First-principles data

1. BSb, (110) slab, about 8 Å thick: DFT (PBE) calculated bandgap energy 0.24 eV
2. B1 NaH: r²SCAN+D3(BJ)-ATM calculated bandgap energy 4.45 eV
3. NaCl in R3̄m, rhombohedral: HSE06@PBE calculated bandgap energy 6.49 eV [experimental value: NaCl (Fm-3m): band gap 8.8 eV (single crystal, approximate, from Wannier-Mott exciton series limit)]
4. MnP-type NiGe(100) slab, 7.9 Å film: PBEsol+SOC calculated bandgap energy 0.00 eV